Calculations on Na3InPa2Te6 (space group C2/m) with r2SCAN+rVV10 yield an E(VB) − E(VB−1) in the spin channel of the valence-band maximum of 0.21 eV.
With r2SCAN+U+rVV10, we obtain for Li3Tl3MnCl8 (space group R-3m) an E(VB) − E(VB−1) in the spin channel of the valence-band maximum of 0.00 eV.